Simulation summary

Formula; Functional; lg(k_fwd/s⁻¹) at 200 °C; lg(k_fwd/s⁻¹) at 300 °C; lg(k_fwd/s⁻¹) at 400 °C; log10(k_rev/s⁻¹) at 300 °C, per site at unit coverages
surface reaction ZnF(ads) → Zn(ads) + F(ads) on Ru(0001); harmonic transition-state theory on RPBE//rev-vdW-DF2; 5.1; 6.3; 7.2; 11.1